With DD-r2SCAN, we obtain for Rh on Sn's site in rutile SnO2 (P42/mnm) (net spin 1 μB at charge 0 and 0 μB at charge -1) a (0/1-) thermodynamic transition level above the valence band edge of 2.65 eV and a (0/1-) thermodynamic transition level below the conduction band edge of 1.34 eV. With r²SCAN, we obtain for a Ru atom occupying a Ga lattice site in CuAu-I ordered InGaAs2 (In and Ga in alternate (001) planes (the real alloy is mostly random), charge +1, atom: Ga with 4 As at 2.47 to 2.53 Å, 4.1 Å from the defect) a net Bader charge on Ga in the ground state of 0.66 e and a change in Ga Bader charge relative to the perfect crystal of -0.02 e. Calculations on the Ge–Ge complex (Ge_Zr–Ge_Zr) in monoclinic ZrO2 (P21/c) (charge -1, spin 1/2, about C1 symmetry, nucleus: O with 3 Zr at 2.13 to 2.24 Å and 1 Ge at 2.41 Å, 2.41 Å from the atom with the most spin) with r2SCAN on HSE06 geometries (remark: this charge is never the stable one; in a test radical the isotropic part was over 25% off the all-electron value) yield a ¹⁷O isotropic hyperfine coupling constant of -53.1 MHz and an anisotropic ¹⁷O hyperfine coupling constant b (A∥ = a + 2b) of -12.3 MHz. With HSE06, we obtain for Be on C's site next to Mg on C's site in C (Fd-3m) (charge -1, spin 1/2, about Cs symmetry, nucleus: Be with 6 C at 1.62 to 1.92 Å and 1 Mg at 1.91 Å, part of the defect, 3.43 Å from the atom with the most spin) an isotropic ⁹Be HFCC a_iso of 0.64 MHz, an axial hyperfine constant (A∥ − a_iso)/2 of the ⁹Be nucleus of -0.17 MHz, a ⁹Be nuclear quadrupolar coupling constant CQ of 2.18 MHz, an asymmetry of the EFG tensor of 0.03, a Voronoi spin population of the atom of 0.002 electrons and a l = 1 component of the spin population in the atom's PAW sphere of 0.002 electrons. With HSE06, we obtain for interstitial C near the interface of SiO2 on 4H-SiC(11-20) (4.6 Å into the amorphous SiO2 from interface 2, bonded to 1 O + 1 Si at charge +2, bonded to 1 O + 2 Si at charge -2, Fermi level at the VBM of 4H-SiC, against graphite) (remark: one site in one model; includes a wider rearrangement of the stack; not checked against measurements) a defect formation energy in charge state +1 of 4.33 eV and a defect formation energy in charge state 0 of 4.64 eV. With a mean-field microkinetic model on r2SCAN+rVV10//rev-vdW-DF2 (worse than guessing on published processes), we obtain for thermal ALD of nickel on a Ni(111) surface from Ni(tmeda)Cl2 (tmeda = N,N,N',N'-tetramethylethylenediamine) followed by B2H6 (doses: 10 Pa for 2 s then 100 Pa for 10 s, with 5 s purges, tmeda: tetramethylethylenediamine) (remark: this model missed its lab check; the model has no sink for the precursor's carbon, so any that stays limits growth; the precursor may be bound too weakly, as this method favours another spin; saturation is unsure, as dense layers rebuild the surface; no growth of Ni, with solid B favoured; that may be false, as this functional puts deposition too far uphill) a net Ni gain per ALD cycle at a substrate temperature of 300 °C of 0.0069 atoms/nm². With harmonic transition-state theory on rev-vdW-DF2, we obtain for the dissociation of adsorbed Al(CH3)2Cl into adsorbed Al(CH3)Cl and CH3 on the Al/Co-terminated CoAl(110) surface bearing 3.3 CH2CHCH2 per nm² (0.91 nm² cell) (remark: this method missed its lab check on clean surfaces' barriers; the barrier may be too high, as the path starts above the reactants' lowest state; the saddle has no imaginary mode on a rigid slab; may be too fast, as any rise to the separated fragments isn't counted) a log₁₀ of the forward rate constant kf (s⁻¹) at 200 °C of 5.1, a log₁₀ of the forward rate constant kf (s⁻¹) at 300 °C of 6.3, a log₁₀ of the forward rate constant kf (s⁻¹) at 400 °C of 7.1 and a log10 of the probability of reaction per impinging gas molecule at 300 °C, provided the layer does not block it of -0.4. Calculations on Zr migration by the vacancy mechanism in rock-salt TaC (Fm-3m) (path: the lowest for long-range travel, on Ta's site, paired with a vacancy of Ta) with RPBE (remark: a rival form or path lies close; not checked against measurements) yield a migration volume ΔVm = ∂Em/∂P of 8.4 Å³, a biaxial strain sensitivity of the activation energy for migration, (001) plane, tension positive, signed minimum over orientations of -457 meV/%, a highest slope of migration energy vs. tensile biaxial strain in the (001) plane among hop orientations of -173 meV/%, a (∂Em/∂ε)_min over orientations, uniaxial stress along [100], tension positive of -194 meV/% and a maximum strain derivative of the migration barrier over orientations, uniaxial stress along [100] (tensile strain positive) of 47 meV/%. With r2SCAN ΔSCF on r2SCAN+rVV10 geometries, we obtain for a Cl atom (bonded to B; Cl-B 1.90 Å; one of 2 alike) of intact adsorbed BCl3 on clean GaAs(110) (coverage 0.74 per nm²) (remark: its lab check passed, but had no case like this) an EB(Cl 2p3/2) (adsorbate-free surface E_vac = 0, calibrated to one experimental line) of 204.26 eV. Calculations on the reaction F* + H* → HF(g) (recombinative desorption) at facing atoms of two dimer rows (Ge-F and Sn-H) on otherwise H-covered Ge(001)-2×1 (2.56 nm² cell) with transition-state theory on r2SCAN+rVV10 (remark: this method missed its lab check on barriers; a state with two lone dangling bonds may have a lower, spin-polarized form) yield a base-10 logarithm of the barrier-crossing rate constant in s⁻¹ at 300 °C of -2.5, a base-10 logarithm of the barrier-crossing rate constant in s⁻¹ at 400 °C of -0.1 and a base-10 logarithm of the barrier-crossing rate constant in s⁻¹ at 500 °C of 1.6. With r²SCAN, we obtain for an In atom (bonded to 5 O; to 6 O without the defect; 3.79 Å from the defect) at interstitial H (charge +1; as a hydroxyl; nearest metals Zn at 2.3 Å, Zn at 2.5 Å, In at 2.6 Å, In at 2.9 Å and Zn at 2.9 Å) in amorphous In-Zn mixed oxide with a molar In-to-Zn ratio of 1:3 (remark: not checked against measurements; a learned potential made the glass; includes a lasting rearrangement of the glass; without the cell's charged background, about 0.2 eV higher per unit of positive charge; with the core hole its sign may differ) an initial-state contribution to the In 1s binding energy shift from the average over In atoms in the defect-free film of -0.10 eV and a defect-induced initial-state shift in the In 1s binding energy of the same atom of -0.07 eV. With r2SCAN+rVV10, we obtain for the band of the symmetric Ru-C stretch of C bonded to O and Ru (one mode per cell) at the reacting site after the step Ru(chd)(CO)3 → Ru(chd)(CO)2* + CO (chd = 1,3-cyclohexadiene) on (0001) face of beta-Si3N4 carrying 6.0 NH2 sites and 6.0 NH sites per nm² (1.5 nm² cell) (remark: not checked against measurements; the product may have lower forms; less sure, as it couples to atoms that were held) a per-cell infrared absorption intensity for light polarized normal to the surface of 0.3 km/mol.